Simulation summary

| crystal | case | method | remark | result |
|---|---|---|---|---|
| reaction Ni(CH₂CHCH₂)₂* → Ni(CH₂CHCH₂)* + CH₂CHCH₂* on Ni/Si-terminated NiSi(111) precovered with 2.6 N(CH₃)₂ per nm² | 1.16 nm² cell | rev-vdW-DF2 | this method missed its lab check on clean surfaces' barriers; the layer rearranges into a higher form than its reference, and a lower one may exist; no saddle was found on the path | energy of the proposed path's top above the adsorbed reactant 0.36 eV |
| the reaction Al(EtCp)Cl* → AlCl* + (EtCp)* on Al-terminated NiAl(100) | - | RPBE//rev-vdW-DF2 | an adsorbate's ring lies on the surface, and has nearly left its metal; the barrier may be far too high, as the path may not begin at the reactant's lowest pose; no saddle, as the path falls straight to the products | energy of the proposed path's top above the adsorbed reactant 0.06 eV |
| surface reaction AlHI* → AlI* + H* on the Al-terminated γ-TiAl(110) surface | - | rev-vdW-DF2 | this method missed its lab check; no saddle, as the path falls straight to the products | energy of the proposed path's top above the adsorbed reactant 0.11 eV |
| surface reaction SiH₃CH₃_ad → SiH₂CH₃_ad + H_ad on Si-terminated NbSi₂(101̄2) in the presence of 9.1 coadsorbed Cl per nm² | 1.53 nm² cell | RPBE//rev-vdW-DF2 | the surface itself rearranges; an adsorbed state may be short-lived; the layer has a lower arrangement that the search missed; the layer rearranges into a higher form than its reference, and a lower one may exist; the search may have missed a lower arrangement of the layer; may include a further rebuilding of the surface; the barrier may be far too high, as the top wasn't joined to the reactant; getting through the layer probably has a higher barrier; no saddle, as the path falls straight to the products; the reactant is unbound in this method, so this means little | energy of the proposed path's top above the adsorbed reactant 0.90 eV |
| the reaction SiI2CH3* → SiICH3* + I* on Si/Ti-terminated Ti5Si3(0001) | - | r2SCAN+rVV10//rev-vdW-DF2 | the same calculation in rev-vdW-DF2 missed its lab check; run without spin, with rev-vdW-DF2's change with spin added; the program warned about an electronic state; no saddle was found on the path | energy of the proposed path's top above the adsorbed reactant 0.81 eV |
| I elimination from adsorbed SiI₂N(CH₃)₂ to adsorbed SiIN(CH₃)₂ on Si-terminated ZrSi₂(021) (lattice axes c < a < b) | - | optB88-vdW//rev-vdW-DF2 | the same calculation in rev-vdW-DF2 missed its lab check; no saddle was found on the path; the top lies below the separated reactants or products | energy of the proposed path's top above the adsorbed reactant -0.16 eV |
| formation of Al(CH₃)₂* and Cl* from Al(CH₃)₂Cl* on the Al/Co-terminated CoAl(110) slab with CH₂CHCH₂ preadsorbed at a surface density of 3.3 nm⁻² | 0.91 nm² cell | r2SCAN+rVV10//rev-vdW-DF2 | the same calculation in rev-vdW-DF2 missed its lab check on clean surfaces' barriers; the barrier may be too high, as the path starts above the reactants' lowest state; the layer rearranges into a higher form than its reference, and a lower one may exist; no saddle, and the path may rise further; the slab's lower magnetic state isn't used | energy of the proposed path's top above the adsorbed reactant 0.58 eV; energy of the proposed path's top relative to the gas-phase reactant -1.25 eV |
| the reaction Al(CH3)3Cl* → Al(CH3)2Cl* + CH3* on Mo(321) | - | optB88-vdW//rev-vdW-DF2 | the same calculation in rev-vdW-DF2 missed its lab check; no saddle, as the path falls straight to the products; further bonds break past the saddle | energy of the proposed path's top above the adsorbed reactant 0.05 eV |
| I transfer from adsorbed SiH₂I₂ to the surface, leaving adsorbed SiH₂I, on Si-terminated C54-TiSi₂(111) already bearing 4.4 CH₃CH(CH₃)O per square nanometer | 1.36 nm² cell | optB88-vdW//rev-vdW-DF2 | the same calculation in rev-vdW-DF2 missed its lab check on clean surfaces' barriers; the surface itself rearranges; the layer rearranges into a lower form than its reference; an adsorbed state may be short-lived; the layer has a lower arrangement that the search missed; counts from the reactant's rearranged layer; the top may be too high, as its layer is in a higher form than the reactant's; the search may have missed a lower arrangement of the layer; getting through the layer probably has a higher barrier; no saddle, and the path may rise further | energy of the proposed path's top above the adsorbed reactant 1.18 eV |
| Si₂H₆* → SiH₃SiH₂* + H* on Rh(111) at an hfac precoverage of 1.3 nm⁻² | 1.57 nm² cell, hfac: hexafluoroacetylacetonate | r2SCAN+rVV10//rev-vdW-DF2 | the same calculation in rev-vdW-DF2 missed its lab check on clean surfaces' barriers; it may split as it lands; no saddle was found on the path; the slab's lower magnetic state isn't used; further bonds break past the saddle | energy of the proposed path's top above the adsorbed reactant 0.01 eV |
| HI* dissociation into H* and I* on CH₂CHCH₂-covered Ir(111) (CH₂CHCH₂ coverage 2.9 nm⁻²) | 1.03 nm² cell | optB88-vdW//rev-vdW-DF2 | the same calculation in rev-vdW-DF2 missed its lab check on clean surfaces' barriers; an adsorbed state may be short-lived; no saddle, as the path falls straight to the products | energy of the proposed path's top above the adsorbed reactant 0.09 eV |
| reaction Si₂H₆* → 2 SiH₃* on Si-terminated NiSi₂(111) precovered with 9.5 Cl per nm² | 1.15 nm² cell | RPBE//rev-vdW-DF2 | the surface itself rearranges; the layer rearranges into a higher form than its reference, and a lower one may exist; no saddle, and the path may rise further; the reactant is unbound in this method, so this means little | energy of the proposed path's top above the adsorbed reactant 4.17 eV |
| the reaction SiH2I2* → SiH2I* + I* on Si-terminated TaSi2(10-12) precovered with 7.9 CH3O per nm² | 1.53 nm² cell | rev-vdW-DF2 | this method missed its lab check on clean surfaces' barriers; the surface itself rearranges; the layer rearranges into a lower form than its reference; an adsorbed state may be short-lived; it may split as it lands; the layer has a lower arrangement that the search missed; counts from the reactant's rearranged layer; the top may be too high, as its layer is in a higher form than the reactant's; the search may have missed a lower arrangement of the layer; may include a further rebuilding of the surface; the barrier may be far too high, as the top wasn't joined to the reactant; no saddle, as the path falls straight to the products; further bonds break past the saddle | energy of the proposed path's top above the adsorbed reactant 1.24 eV |
| Al(C₂H₅)₃* dissociation to Al(C₂H₅)₂* and C₂H₅* on the Al-terminated Al₃Ta(110) surface at a precoverage of 17.9 Ta nm⁻² | 1.4 nm² cell | RPBE//rev-vdW-DF2 | an adsorbed state may be short-lived; it may split as it lands; no saddle, as the path falls straight to the products; the top lies below the separated reactants or products | energy of the proposed path's top above the adsorbed reactant -0.25 eV |
| reaction NiCp(NO)* → Ni(cyclo[CCHCHCHCH])(NO)* + H* on Ni-terminated δ-Ni2Si(100) (axes b < a < c) precovered with 3.8 Cl per nm² | 1.05 nm² cell | optB88-vdW//rev-vdW-DF2 | the same calculation in rev-vdW-DF2 missed its lab check on clean surfaces' barriers; the layer rearranges into a higher form than its reference, and a lower one may exist; an adsorbate's ring lies on the surface, and has nearly left its metal; no saddle was found on the path | energy of the proposed path's top above the adsorbed reactant 1.54 eV |
| SiH₃CH₃* → CH₃* + SiH₃* on acac-precovered (2.6 nm⁻²) Co/Si-terminated CoSi(100) | 1.56 nm² cell, acac: acetylacetonate | optB88-vdW//rev-vdW-DF2 | the same calculation in rev-vdW-DF2 missed its lab check on clean surfaces' barriers; no saddle, and the path may rise further | energy of the proposed path's top above the adsorbed reactant 1.30 eV; energy of the proposed path's top above the separately adsorbed products 0.50 eV; energy of the proposed path's top relative to the gas-phase reactant 0.83 eV |